perovskite BaTiO3 with 1 Sc for Ti and 1 Nb for Ti in 8 formula units, lowest arrangement found, stress-free, space group Cm
functional: r²SCAN+rVV10
remark: not checked against measurements
average Ba bond length: 2.850 Å
minimum bond length around Ba: 2.766 Å
effective CN of Ba atoms: 11.9
greatest distance of any Ba atom from its ideal site: 0.13 Å
average Ti bond length: 1.945 Å
minimum bond length around Ti: 1.828 Å

NaCl-type CaO with 4 Ba substituted for Ca per 16 formula units, one special quasirandom structure, stress-free, space group P1
functional: r²SCAN+rVV10
remark: not checked against measurements
average Ba bond length: 2.624 Å
minimum bond length around Ba: 2.497 Å
effective CN of Ba atoms: 5.8
greatest distance of any Ba atom from its ideal site: 0.18 Å
average Ca bond length: 2.421 Å
minimum bond length around Ca: 2.289 Å